- Ru1 Ti1 Zn4 (F-43m): DFT-r2SCAN r2SCAN band gap without spin-orbit coupling 0.07 eV
- UBC (Cmcm): DFT-r2SCAN R at λ = 450 nm 41 %, R at λ = 550 nm 50 %, R at λ = 633 nm 55 %, R at λ = 650 nm 55 %
- Ga5 La2 Zn3 (Ibam): DFT-r2SCAN wavelength at the reflectance minimum 700 nm, reflectance at the dip minimum 56 %
- Fe5RuIr6 (Immm): DFT-r2SCAN 3d-projected local density of states at the Fermi level per eV per iron atom 0.44, 4d-projected local density of states at the Fermi level per eV per ruthenium atom 1.05, 5d-projected local density of states at the Fermi level per eV per iridium atom 0.63
- In4 Pt1 Rh1 Sr2 (Amm2): DFT-r2SCAN imaginary part of the interband dielectric function at 0.5 eV 46, imaginary part of the interband dielectric function at 0.75 eV 36, imaginary part of the interband dielectric function at 1 eV 23, imaginary part of the interband dielectric function at 1.25 eV 26, imaginary part of the interband dielectric function at 1.5 eV 18, imaginary part of the interband dielectric function at 2 eV 11
- emplectite BiCuS2: r2SCAN+rVV10 calculated volume deformation potential of the minimum direct band gap -1.67 eV, inverse volume compressibility 60.8 GPa
- C2HCl5 (P21/c): r2SCAN+rVV10 energy separation between the two highest valence bands 0.00 eV
- F8 In1 Na2 Zn1 (P2/m): DFT-r2SCAN effective hole mass parallel to b 11 m_0, hole effective mass at 5° from the a axis 48 m_0
- C6H4BClF3NO2 (C2/c): r2SCAN+rVV10 average Bader charge of C 0.44 e, average Bader charge of H 0.38 e, average Bader charge of B 2.31 e, average Bader charge of O -1.45 e, average Bader charge of N -1.31 e, average Bader charge of Cl -0.22 e
- LiFe(SeO4)Cl (P21/m): r2SCAN+U shifted to the HSE06 gap lowest photon energy with direct absorption coefficient α_dir ≥ 1 μm⁻¹ 3.60 eV, calculated absorption threshold measured from the band-gap energy 0.26 eV, lowest photon energy with direct absorption coefficient α_dir ≥ 10 μm⁻¹ 5.21 eV, α at 589 nm (direct transitions only) 0.00 per μm, ideal solar cell efficiency for a 0.5 μm thick absorber with direct absorption only 1.0 %
- Pd4 Sc5 Zr1 (P4/mmm): DFT-r2SCAN stiffness coefficient c11 164 GPa, stiffness coefficient c12 77.7 GPa, stiffness coefficient c13 78.2 GPa, stiffness coefficient c33 144 GPa, stiffness coefficient c44 46.0 GPa, stiffness coefficient c66 39.1 GPa
- Au6 Zn7 (R-3m): DFT-r2SCAN calculated VBM–CBM gap 0.00 eV